Calculated properties

PET-OMat-S (machine-learned potential) run on ordered Sr0.75Ca0.25AuP [C2/m] finished: arithmetic mean of the Voigt and Reuss shear moduli = 33.54 GPa, Young's modulus (Voigt–Reuss–Hill average) = 85.88 GPa, highest Γ-point phonon frequency of the simulation cell = 295.4 cm^-1, mixing enthalpy with respect to P63/mmc SrAuP and P63/mmc CaAuP = 4.918 meV atom⁻¹, ν_H = 0.280, isotropic aggregate V_P = 3.880 km/s
HSE06 hybrid DFT run on CuGaAl2 [Cmcm] finished: enthalpy of formation = -0.04 eV/atom
SevenNet-l3i5+D3(BJ) (machine-learned potential) run on CdZn3S3Se [Pmm2] finished: arithmetic mean of the Voigt and Reuss shear moduli = 22.02 GPa, Young's modulus (Voigt–Reuss–Hill average) = 59.70 GPa, ν_H = 0.356, isotropic aggregate V_P = 4.604 km/s, aggregate shear-wave velocity V_S = 2.179 km/s, elastic-constant Debye temperature T_D = 261.9 K
r2SCAN+rVV10 run on TaZrC [P3m1], on the lattice of HfZrC finished: DOS within ~0.2 eV of E_F = 1.077 states/eV per atom, average Fermi velocity = 2.486 10⁵ m/s, orientationally averaged unscreened plasma frequency = 3.951 eV, ħω_p,ab = 3.881 eV, Drude plasma energy ħω_p along the c axis = 4.087 eV, product of resistivity and electron mean free path, averaged over directions = 9.448 10⁻¹⁶ Ω m²
DFT-LDA run on Cs-Na-Bi compound CsNa2Bi [Pmmn] finished: DOS within ~0.2 eV of E_F = 0.170 states/eV per atom
B3PW91 run on GeZr2TiO8 [Cmm2] finished: theoretical minimum direct band gap = 4.116 eV
DFT (PBEsol) run on W-Pd compound WPd2 [I4/mmm] (remark: without LO-TO splitting) finished: maximum zone-center phonon frequency (no LO-TO splitting) = 219 cm^-1
DFT (PBEsol) run on ordered In0.2Ga0.4Al0.4As [R3m] finished: reciprocal of the direction-averaged inverse hole effective mass = 0.119 mₑ, arithmetic mean of the Voigt and Reuss shear moduli = 37.35 GPa, Young's modulus (Voigt–Reuss–Hill average) = 94.46 GPa, C11 = 122.5 GPa, C12 = 41.20 GPa